Calculated properties

Formula  Symmetry  Case  Method  Remark  Result
Ca2RhAl3  P63/mmc, no. 194  -  r2SCAN meta-GGA  -  DOS within ~0.4 eV of EF 0.463 states/eV per atom
Mo4C3Si  Pmm2, no. 25  -  vdW-DF3-opt2  -  DOS within ~0.4 eV of EF 0.365 states/eV per atom
ZrPdAl5  P4/mmm, no. 123  Pt_Pd defect, 1 in every 4 substituted  DFT (PBEsol)  -  DOS within ~0.4 eV of EF 0.392 states/eV per atom
Mg5ZnGa4  P4/mmm, no. 123  neutral Zn_Ga defect (site 2 of 2), cell size N_atoms = 40  r2SCAN meta-GGA  -  DOS within ~0.4 eV of EF 0.321 states/eV per atom
La3Cu2BiO8  P4mm  Au substituting for Cu (site 1 of 2), 1 in 4  r2SCAN meta-GGA  -  DOS within ~0.4 eV of EF 0.106 states/eV per atom; total spin moment per cell 0.395 μB; maximum atom-resolved spin moment 0.138 μB
CaPtZnAl2  I4mm, no. 107  -  r2SCAN meta-GGA  -  DOS within ~0.4 eV of EF 0.462 states/eV per atom
Sr3Zn3SiGe2  R32, no. 155  -  optPBE-vdW  -  DOS within ~0.4 eV of EF 0.362 states/eV per atom; ΔE_mix vs. P-6m2 SrZnSi and P-6m2 SrZnGe -0.090 meV atom⁻¹
L12 Ni3Ge  Pm-3m, no. 221  Mn_Ge defect, 1 in every 8 substituted  r2SCAN meta-GGA  -  DOS within ~0.4 eV of EF 0.598 states/eV per atom; DOS spin polarization near EF -25.61 %; total spin moment per cell 8.56 μB; maximum atom-resolved spin moment 3.780 μB
Pd7Cu2  P-31m, no. 162  Zn_Cu defect, doped with 25% zinc  LDA (VWN)  -  DOS within ~0.4 eV of EF 1.208 states/eV per atom
Ta3Si5Ge  C2, no. 5  -  r2SCAN meta-GGA  -  DOS within ~0.4 eV of EF 0.279 states/eV per atom; Voigt–Reuss–Hill shear modulus 148.1 GPa; Young's modulus (Voigt–Reuss–Hill average) 352.9 GPa; ΔE_mix vs. P6422 TaSi2 and P6422 TaGe2 12.00 meV atom⁻¹; ν (Hill average) 0.191; longitudinal wave velocity of the polycrystalline aggregate 6.389 km/s
Zr2B  R-3m, no. 166  S_B defect, 1 in every 8 substituted  AM05  -  DOS within ~0.4 eV of EF 0.747 states/eV per atom
HfZr2NbN4  P2/m  Cl substituting for N (next to 2 Hf, 1 Nb and 3 Zr), 1 in 16  OFR2  -  DOS within ~0.4 eV of EF 0.332 states/eV per atom
Mg3Au  P63cm, no. 185  In_Au defect, 1 in every 6 substituted  BLYP  -  DOS within ~0.4 eV of EF 0.281 states/eV per atom
YB4 (yttrium tetraboride)  P4/mbm, no. 127  Mo_Y defect, 1 in every 8 substituted  DFT (PBEsol)  -  DOS within ~0.4 eV of EF 0.164 states/eV per atom
Sc3NiCu2  Cmmm, no. 65  neutral Sc_Ni defect, cell size N_atoms = 24  r2SCAN meta-GGA  -  DOS within ~0.4 eV of EF 0.732 states/eV per atom
MoWFe6Si4  I4/mmm, no. 139  -  DFT (PBEsol)  -  DOS within ~0.4 eV of EF 0.636 states/eV per atom; ΔE_mix vs. P4/mmm WFe3Si2 and P4/mmm MoFe3Si2 -0.510 meV atom⁻¹
Cu3Au-type MnNi3  -  -  DFT (PBEsol)  doubtful: the average over energy may be far from the value at the Fermi level itself, and can even change the other way  DOS within ~0.4 eV of EF 1.137 states/eV per atom; DOS spin polarization near EF 18.82 %
trigonal barium disilicide  P-3m1, no. 164  Sc_Ba defect, doped with 16.7% scandium  r2SCAN+SOC  -  DOS within ~0.4 eV of EF 0.273 states/eV per atom
YZnIn6  P4/mmm, no. 123  -  DFT (PBEsol)  -  DOS within ~0.4 eV of EF 0.484 states/eV per atom
Cu2Cr3TaS8  P2/m, no. 10  Cd_Cu defect, 1 in every 4 substituted  DFT (PBEsol)  not the ground state  DOS within ~0.4 eV of EF 0.259 states/eV per atom; DOS spin polarization near EF 2.91 %; total spin moment per cell 16.99 μB; maximum atom-resolved spin moment 2.694 μB
La2Cu3Ga4Al  P-4m2, no. 115  Y_La defect, 1 in every 8 substituted  HISS  -  DOS within ~0.4 eV of EF 0.345 states/eV per atom
Ti3Nb3Co7  R3m, no. 160  -  DFT (PBEsol)  -  DOS within ~0.4 eV of EF 1.226 states/eV per atom; DOS spin polarization near EF -8.29 %; maximum atom-resolved spin moment 0.860 μB
FeNi6Ge  P4/mmm  -  optB86b-vdW  -  DOS within ~0.4 eV of EF 0.841 states/eV per atom; DOS spin polarization near EF -32.43 %; maximum atom-resolved spin moment 2.843 μB
Ta4PdIr11  Ama2, no. 40  far configuration  HSE06 hybrid DFT  -  DOS within ~0.4 eV of EF 0.271 states/eV per atom
Cu11In9  P2/m  -  BLYP  -  DOS within ~0.4 eV of EF 0.258 states/eV per atom
Hf6MnSn2  P-62m, no. 189  -  rVV10  -  DOS within ~0.4 eV of EF 0.883 states/eV per atom
uraninite (urania)  -  neutral O_i defect, cell size N_atoms = 24  DFT (PBEsol)  doubtful  DOS within ~0.4 eV of EF 1.403 states/eV per atom; DOS spin polarization near EF 87.94 %
K2OsBr6  Fm-3m  S substituting for Br, 16.7% S  LAK  -  DOS within ~0.4 eV of EF 0.433 states/eV per atom
Ba2MnO4  I4/mmm, no. 139  Rb_Ba defect, 1 in every 10 substituted  r2SCAN meta-GGA  not the ground state  DOS within ~0.4 eV of EF 0.474 states/eV per atom; DOS spin polarization near EF 39.95 %; total spin moment per cell 14.04 μB; maximum atom-resolved spin moment 2.543 μB
Sr3Cu2Sn7  P2/m, no. 10  neutral Va_Cu defect, cell size N_atoms = 24  optB88-vdW  -  DOS within ~0.4 eV of EF 0.434 states/eV per atom
Y2Pt3PdGa4  P-4m2, no. 115  -  r2SCAN+SOC  -  DOS within ~0.4 eV of EF 0.511 states/eV per atom
NbMoSe2Te2  P-6m2  -  rev-vdW-DF2  -  DOS within ~0.4 eV of EF 0.613 states/eV per atom